crystal	space group	functional	density of states at the Fermi level [per eV per atom]
Co3AuSb12	R-3	r²SCAN+rVV10	0.44
RhCoAsO$_{6}$	P$\bar{3}$1c, trigonal	r²SCAN+U	0.044
Ag$_{2}$Pd$_{5}$Fe	I4/mmm, tetragonal	r²SCAN	0.54
Ga$_{2}$Au$_{2}$Sr	P4/nmm, tetragonal	r²SCAN	0.41
Ga$_{2}$Ag$_{3}$Ca	Cmmm, orthorhombic	r²SCAN	0.33
Ni$_{3}$W	Pmmn, orthorhombic	r²SCAN	0.63
Mn$_{12}$N$_{5}$	P$\bar{3}$1m, trigonal	r²SCAN	0.44
Mg$_{4}$LaSi$_{2}$	P4$_{2}$/mnm, tetragonal	r²SCAN	0.33
In$_{8}$CaLi$_{4}$	I4/mmm, tetragonal	r²SCAN	0.34
MgAg$_{2}$AsSe$_{4}$	I$\bar{4}$, tetragonal	r²SCAN+rVV10	0.55
CrB-type IrTh	-	r²SCAN	0.59
Al$_{4}$W	Cm, monoclinic	r²SCAN	0.33